DFT results

Q: What does HSE06 give for (V_O + Cl) near the interface of β-Ga2O3(-201) with overlying amorphous SiO2 (1.0 Å into the β-Ga2O3 from interface 1) (remark: one site in one model; not checked against measurements)?
A: The passivation reaction energy (negative if exothermic) exchanging atoms with Cl2 molecules (Fermi level at mid-gap of β-Ga2O3) is -1.00 eV and the passivation reaction energy (negative if exothermic) from HCl, releasing 1/2 H2 (Fermi level at mid-gap of β-Ga2O3) is -0.02 eV.

Task: estimate the r2SCAN result for V_O with added Cl near the a-ZrO2/a-Al2O3 interface (0.1 Å into the amorphous Al2O3 from interface 1) (remark: one site in one model; includes a wider rearrangement of the stack; a lower structure may be missing; not checked against measurements).
Answer: passivation reaction energy at the midgap Fermi level of amorphous ZrO2, chemical potential set by Cl2 molecules (negative if exothermic) -1.20 eV and DFT reaction energy of HCl passivation with 1/2 H2 by-product, EF at mid-gap in amorphous ZrO2 (negative values exothermic) -0.23 eV